DFT results

The initial uptake of HfCl4 after the inhibitor trimethoxy(propyl)silane (100 Pa; a layer with a one-molecule gap in each cell wherever it stays) on clean (001) surface of C54-phase TiSi₂ compared with an amorphous SiO₂ surface bearing 4.1 OH/nm² (p_precursor = 10 Pa) was studied in transition-state theory on r2SCAN+rVV10 (no better than guessing on published processes) (remark: this method missed its lab check on sticking probabilities; first steps on ideal surfaces, not a film's selectivity; one patch of a glass that a learned potential made; the slab has a lower form; this approach missed its lab check on selectivity; uptake on TiSi2(001) is rough), where its log₁₀ of the uptake selectivity ratio, TiSi₂(001) over SiO₂, at 150 °C equals 0.0, its log₁₀ of the uptake selectivity ratio, TiSi₂(001) over SiO₂, at 250 °C equals 0.0 and its log₁₀ of the uptake selectivity ratio, TiSi₂(001) over SiO₂, at 350 °C equals 0.0.